DFT results

## trigonal Al2 Hf1 O9 Sr3 in P-3m1, Va_Sr[0] (site 1 of 2), relative to the pure elements, supercell of 45 atoms
WC results
remark: doubtful: it includes the strain energy of another functional's geometry
formation energy: 9.88 eV

## tetragonal Al2 As7 In5 in I-4m2, In_Al[0], relative to the pure elements, supercell of 28 atoms
HSE06 results
remark: doubtful: it includes the strain energy of another functional's geometry
formation energy: 0.46 eV

## tetragonal Al4 Co1 Rh2 in P4/mmm, Al_Co[0], relative to the pure elements, supercell of 28 atoms
PBEsol results
formation energy: 1.39 eV

## tetragonal C1 Ge4 Si1 in I-4m2, Si_Ge[0] (next to 2 Ge and 2 Si), relative to the pure elements, supercell of 30 atoms
PET-OMAD-S (machine-learned potential) results
formation energy: -0.08 eV